According to r²SCAN, a (011) slab of Ba₄AsS₂ (Cmcm) has a surface energy σ of 0.4 J/m2.
At the r²SCAN level, Ti8C3N4 (C2/m) shows a G-modulus of 182 GPa and an E of 441 GPa.
At the derived from the RPA on the spins' coupling (on r2SCAN+U's orbitals) level, Mn₂Rb₃F₇ (I4/mmm) shows a RPA stabilization energy of the lowest antiferro- or ferrimagnetic order over FM of 20 meV per magnetic atom.
At the PBEsol+DMFT at 600 K with a fixed double counting, paramagnetic level, Cu₁₃Ni₃ (Amm2) shows an Eg (DMFT, paramagnetic) of 0.0 eV, an effective mass enhancement from dynamical mean-field theory of 1.32, a γ_DMFT per f.u. of 23.3 mJ/(mol K²), a largest single-axis instantaneous local moment from dynamical mean-field theory of 0.98 μ_B and a largest PM-state long-lived site magnetic moment along one axis calculated with DMFT of 0.15 μ_B.
At the r²SCAN level, a (170) slab of CoMnB₃ (Cmcm) shows an E_vac − EF of 4.9 eV.
At the r2SCAN+rVV10 level, SnCaBa (Pnma) shows an E_f of -0.8 eV atom⁻¹.
At the r2SCAN+rVV10 level, 2H-molybdenum diselenide (P6₃/mmc) shows a volume of 21 Å³ per atom.
According to the RPA on formation and cohesion (on r2SCAN's orbitals), GaTa₃C₂ (P6₃/mmc) has an atomisation energy per atom within the random phase approximation (RPA) of 7.53 eV atom⁻¹ and an energy of formation from the elements within the RPA of -0.67 eV atom⁻¹.